Simulation summary

compound, symmetry, system, theory, remark, result
perovskite SrTiO3 with 1 Ca for Ti and 1 O vacancy in 4 formula units, -, "lowest arrangement found, stress-free, space group Cm", r2SCAN+rVV10, not checked against measurements; the perovskite cell is partly reconstructed, mean distance between strontium and its coordinating neighbours 2.664 angstrom; minimum bond length around Sr 2.524 angstrom; effective number of neighbours coordinating strontium 8.7; maximum deviation of strontium from its ideal crystallographic position 0.45 angstrom; mean distance between titanium and its coordinating neighbours 1.901 angstrom; minimum bond length around Ti 1.784 angstrom
gas-phase reaction BiCl2(hmds) → BiCl2 + hmds, -, hmds: bis(trimethylsilyl)amido, ωB97M-V//PBE0-D3(BJ), not checked against measurements, "bond dissociation enthalpy, ΔH_298 260.7 kJ mol⁻¹; Gibbs free energy of reaction at 298 K and 1 bar 196 kJ mol⁻¹; Gibbs free energy of reaction at 500 K and 1 bar 151 kJ mol⁻¹; Gibbs free energy of reaction at 700 K and 1 bar 107 kJ mol⁻¹"
reaction Ru(hfac)2(CO)* → Ru(hfac)2* + CO* on Ru(0001), -, hfac: hexafluoroacetylacetonate, optB88-vdW//rev-vdW-DF2, the same calculation in rev-vdW-DF2 missed its lab check; a much lower path may exist, activation barrier relative to the adsorbed reactant 1.44 eV
gaseous NHCl, -, name: chlorohydridonitrogen, B2GP-PLYP-D3(BJ)//ωB97X-D3(BJ), not checked against measurements, ionisation energy (vertical) 10.75 eV; EA_vert 1.00 eV; EA (adiabatic) 1.20 eV; vertical detachment energy of the anion 1.34 eV
"OH- and NH-terminated β-Si₃N₄(0001) (6.0 OH/nm², 6.0 NH/nm²)", -, "reaction Ru(tmm)(CO)3 → Ru(tmm)(CO)2* + CO (Ru(tmm)(CO)3 = tricarbonyl(trimethylenemethane)ruthenium) at a full inhibitor layer of bis(dimethylamino)dimethylsilane (bound by SiMe2(NMe2)2 + H* → SiC4H12N* + C2H7N; 2.0 per nm²), 1.50 nm² slab cell, gas phase at 10 Pa", transition-state theory on HSE06-D3(BJ)//r2SCAN+rVV10, "not checked against measurements; from a constrained structure, not a true saddle; the slab has a lower form; with estimated vibrations", "log k (base 10, k in s⁻¹) for the surface reaction from the adsorbed state at 250 °C -22.6"
clean GaP(001)-2×4 with mixed dimers, -, "reaction P2(g) → P2* (adsorption of a growth species), simulation box cross-sectional area: 2.36 nm2", r2SCAN+rVV10, not checked against measurements; a bond of the slab itself opens, adsorption energy (negative if bound) -3.52 eV
SiHCl₃(ads) → SiHCl₂(ads) + Cl(ads) on the Co(0001) surface, -, -, optB88-vdW//rev-vdW-DF2, the same calculation in rev-vdW-DF2 missed its lab check; it probably has a faster way to split; the saddle is mainly another motion than the bond's breaking; a reactant or product has no intact minimum; further bonds break past the saddle, "activation barrier relative to the adsorbed reactant 0.48 eV; E_a,app (from the gas-phase reactant) -0.05 eV"
O-covered Pt(111) (3.7 O atoms per nm² on the terrace), -, "etch step *PtO + *O → PtO2(g) (the Pt is an adatom, and takes O from the terrace), periodic surface cell, 1.07 nm² in area", rev-vdW-DF2//r2SCAN+rVV10, not checked against measurements; its electronic state is in doubt, E_rxn to the isolated products 1.54 eV
borosilicate glass with four B to 15 Si (modelled as Si30B8O72), -, "reaction Si-O + HF → Si-F + H-O of one molecule with one Si-O bond, lowest found in a search over such bonds", r2SCAN+rVV10, this method missed its lab check on reaction energies; the glass is a bond-switching model, "reaction energy ΔE referenced to the isolated molecule and the bare glass, negative if favorable -1.05 eV"
amorphous In-Ga oxide (In:Ga = 2:1), -, "O atom (bonded to 2 In and 1 Ga; 3.49 Å from the defect) at interstitial H (charge -1; as H on metal; nearest metals In at 1.9 Å, In at 2.0 Å, In at 2.4 Å, Ga at 2.7 Å and Ga at 3.2 Å)", r2SCAN meta-GGA, such values missed their lab check; a learned potential made the glass; usually not the lowest form at this charge, ¹⁷O NMR quadrupolar coupling parameter C_Q 6.11 MHz; η (EFG) 0.45
hydroxylated bixbyite In₂O₃(111) surface with a bridging OH density of 3.4 nm⁻², -, "reaction O-H* + ZnMe2 → O-ZnMe* + CH4 (first ligand exchange), slab model with a 1.78 nm² lateral cell", transition-state theory on rev-vdW-DF2//r2SCAN+rVV10, r2SCAN+rVV10 missed its lab check on barriers, "log10(rate/s⁻¹) per free site from the gas at 1 Torr, 100 °C 2.4; log10(rate/s⁻¹) per free site from the gas at 1 Torr, 200 °C 2.3; log10(rate/s⁻¹) per free site from the gas at 1 Torr, 300 °C 2.2; log10(rate/s⁻¹) per free site from the gas at 1 Torr, 400 °C 2.2; log10(k/s⁻¹) from an intermediate at 100 °C 4.0; log10(k/s⁻¹) from an intermediate at 200 °C 6.0"
"H-precovered GaN(0001), reaction site excepted", -, "reaction GaCl(g) + NH2* → NH(GaHCl)* (insertion in a surface bond) at a surface Ga atom, three-quarters of the surface atoms H-terminated, an adjacent Ga among them, A = 1.05 nm² per cell", transition-state theory on HSE06-D3(BJ)//r2SCAN+rVV10, not checked against measurements; the surface rearranged as it relaxed, "log10(rate/s⁻¹) per free site from the gas at 1 Torr, 900 °C -1.0; log10(rate/s⁻¹) per free site from the gas at 1 Torr, 1100 °C -0.4; log10 of the rate constant in s⁻¹ from the adsorbed state at 700 °C -2.0; log10 of the rate constant in s⁻¹ from the adsorbed state at 900 °C 0.6; log10 of the rate constant in s⁻¹ from the adsorbed state at 1100 °C 2.5"
otherwise hydrogen-terminated Si(110) surface, -, "reaction GeH3* + H* → GeH2* + H2(g) (elimination from an adsorbed fragment; the group's H leaves with the other site's H) at two bonded surface atoms (Si-GeH3 and Si-H), slab model with a 1.25 nm² lateral cell", HSE06-D3(BJ)//r2SCAN+rVV10, not checked against measurements; the path's product lies well above the lowest, "energy of reaction to the separated products 2.41 eV; reaction energy, final state = products on the surface before desorption 2.29 eV; product desorption energy 0.11 eV"
4H-silicon carbide, -, "O-vacancy pair (O_C–V_Si), 4H polytype, charge 0, spin 1, on the hexagonal site of C and the quasi-cubic site of Si, about Cs symmetry, nucleus: Si with 4 C at 1.82 to 1.92 Å, 3.67 Å from the atom with the most spin", r2SCAN on HSE06 geometries, -, Voronoi spin population of the atom 0.000 electrons
the gas-phase addition MoO2Br2 + Si2H6 → MoO(SiH3O)(SiH3)Br2, -, -, CCSD(T)//ωB97X-D3(BJ), not checked against measurements, ΔH_r(T = 298 K) -57.6 kJ mol⁻¹
zinc-blende SiGe, F-43m, "P on Ge's site next to a vacancy of Si, an ordered alloy, in its lowest form at each charge", HSE06 hybrid DFT, it may have changed its form; not checked against measurements, ε(+1/0) − E_VBM for the lowest-energy orientation under [110] uniaxial stress at -1% strain 0.014 eV
B2 ScAl, -, -, r2SCAN meta-GGA, not checked against measurements, λ_ep 0.179; transport e-ph coupling strength λ_tr 0.191; ω_log 18.5 meV
the gas-phase reaction HfCpCl3 + cyclo[OSiH2OSiH2OSiH2] → Hf(OSiH2OSiH2OSiH2Cl)CpCl2, -, second reactant: a molecular model of a siloxane ring of three Si; surface modeled: silica, PBE0-D3(BJ)//ωB97X-D3(BJ), not checked against measurements, ΔH_r(T = 298 K) -19.8 kJ mol⁻¹
"dissociative attachment of a free electron to CoO₂ (gas phase, products CoO⁻ and O)", -, -, B2GP-PLYP-D3(BJ)//ωB97X-D3(BJ), not checked against measurements; a ground state's spin is unsure, reaction threshold energy from thermochemistry at 0 K 2.02 eV
the gas-phase reaction SiF3(NEt2) → SiF3(NHEt) + C2H4, -, -, transition-state theory on CCSD(T)//PBE0-D3(BJ), not checked against measurements, "log10 of the first-order rate coefficient at the high-pressure limit, in s⁻¹, at 200 °C -21.3; log10 of the first-order rate coefficient at the high-pressure limit, in s⁻¹, at 300 °C -15.2; log10 of the first-order rate coefficient at the high-pressure limit, in s⁻¹, at 400 °C -10.9"
"nitrogen incorporated in place of oxygen in an amorphous oxide of In, Ga and Zn in the atomic ratio 1:4:1", -, "site: O, original bonds: O–Ga 1.87 Å, O–Ga 2.10 Å, O–In 2.18 Å", HSE06 (relaxed in HSE06), "a learned potential made the glass; not checked against measurements, and a related check on crystals missed; one site in one model", correlation energy U including structural relaxation 1.18 eV
tetragonal PbTiO3, P4mm, interstitial Ta, r2SCAN with HSE06 band edges, a lower state may be missing; an unsure finite-size correction; the guest may have taken a host atom's site; such peaks were too low in GaN, luminescence peak if a centre of charge +4 captures a hole radiatively 1.11 eV
oxygen vacancy (V_O) close to the interface between amorphous Hf₀.₅Zr₀.₅O₂ and amorphous SiO₂, -, "layer: amorphous Hf₀.₅Zr₀.₅O₂, distance from interface 1: 0.3 Å, bonded atoms: 1 Si + 1 Zr, Fermi level: VBM of a-Hf₀.₅Zr₀.₅O₂, reference: O₂ molecules", r2SCAN meta-GGA, one site in one model; a lower structure may be missing; not checked against measurements, defect formation energy in charge state +2 0.66 eV
"amorphous multicomponent oxide with In, Ga and Zn cations in a mole ratio of 1:1:2", -, "O atom (bonded to 1 Ga and 3 Zn at 1.95 to 2.07 Å), no defects, quench #2", r2SCAN with semicore states, "such values missed their lab check; a learned potential made the glass; the sign means little, as η is near 1", ¹⁷O NMR quadrupolar coupling parameter C_Q 1.95 MHz
gas-phase reaction SiCl3(CH2CH2CH3) + SiH3NHSiH3 → SiCl2(N(SiH3)2)(CH2CH2CH3) + HCl, -, second reactant: a molecular model of an imide bridge; surface modeled: silicon nitride, transition-state theory with Eckart tunneling on ωB97M-V//ωB97X-D3(BJ), "not checked against measurements; part of the path wasn't followed, so the barrier may be higher", log₁₀ of the rate coefficient in cm³ molecule⁻¹ s⁻¹ at 100 °C in the high-pressure limit -27.0; log₁₀ of the rate coefficient in cm³ molecule⁻¹ s⁻¹ at 200 °C in the high-pressure limit -24.8; log₁₀ of the rate coefficient in cm³ molecule⁻¹ s⁻¹ at 300 °C in the high-pressure limit -23.3; log₁₀ of the rate coefficient in cm³ molecule⁻¹ s⁻¹ at 400 °C in the high-pressure limit -22.2
Co on the Al site at the coincidence interface between CoAl(110) and Si-terminated 3C-SiC(111), -, "single antisite per 0.90 nm², domain-matched 8:11 in surface cells, rotated 12.4°, residual strain of 3.1% and -3.3% in the SiC", DFT (PBEsol), "not checked against measurements; an idealized interface, with no sites tried inside the SiC; the host has moments that may be an artifact; the interface was relaxed in a higher electronic state", "solute binding energy at the most stable site relative to a substitutional site in bulk CoAl, negative if bound -0.67 eV"
bare AlN(10-10), -, "N atom (in C4H13N2Si; bonded to 2 C and Si) of reacted SiH(NMe2)3 (split into C4H13N2Si (on Al and N) and C2H6N (on Al)), coverage 1.08 per nm²", r2SCAN ΔSCF on r2SCAN+rVV10 geometries, not checked against measurements; other products may be lower, N 1s core-level shift relative to N bonded to 2 C and Si in gas-phase SiH(NMe2)3 -0.24 eV; ΔBE_initial(N 1s) vs. N bonded to 2 C and Si in SiH(NMe2)3(g) 0.87 eV; final-state (screening) part of the N 1s shift (relative to N bonded to 2 C and Si in gaseous SiH(NMe2)3) -1.11 eV
copper dialuminide, "I4/mcm, tetragonal", "isolated 0.75 nm thick (101) slab, 12-atomic-layer slab, Al-terminated on both sides, unrelaxed spacing of 0.34 Å to the subsurface Cu layer, ordered H adlayer of 4.3 atoms/nm² on the top surface", r2SCAN meta-GGA, -, density of states at the Fermi energy per conductor atom 0.361 states/(eV atom)
beta-gallium(III) oxide, -, "F–vacancy pair moving on the O sublattice, path: the lowest for long-range travel along one line, charge +3", r2SCAN meta-GGA, the pair may not be bound; a rival form or path lies close; not checked against measurements, migration energy E_m at ΔV/V_0 = -1.5% (hydrostatic) 1.221 eV; migration energy E_m at ΔV/V_0 = +1.5% (hydrostatic) 1.326 eV; activation energy for migration under -2% biaxial strain in the (001) plane 1.132 eV; activation energy for migration under +2% biaxial strain in the (001) plane 1.455 eV; hopping barrier at ε = -1% under uniaxial stress σ ∥ [100] 1.161 eV; hopping barrier at ε = +1% under uniaxial stress σ ∥ [100] 1.389 eV
"amorphous multicomponent oxide with In, Ga and Zn cations in a mole ratio of 1:2:1", -, "O atom (bonded to 2 In and 2 Zn at 1.97 to 2.21 Å), no defects, quench #4", LAK on r2SCAN geometries, such values missed their lab check; a learned potential made the glass, ¹⁷O NMR quadrupolar coupling parameter C_Q 2.78 MHz
heavily Bi-doped Si₃Ge (P-4m2) with 6.25% substitution on the Ge sublattice (7.5×10²⁰ cm⁻³), -, "ordered alloy, periodic dopants in charge state q = 0, undoped lattice parameters from r2SCAN, w/o SOC", TASK on r2SCAN geometries, the same calculation in HSE06 missed its lab check, "Drude effective mass of the dopant-free host with as many conduction electrons, modelled with rigid bands 0.433 m_e; rigid-band unscreened plasma energy of the pristine host at equal electron density 1.55 eV"
surface dissociation step Al(C₂H₅)Cl₂* + * → Al(C₂H₅)Cl* + Cl* on Al/Ni-terminated NiAl(110), -, -, RPBE//rev-vdW-DF2, the saddle has no imaginary mode on a rigid slab, "activation barrier relative to the adsorbed reactant 0.42 eV; E_a,app (from the gas-phase reactant) -0.17 eV"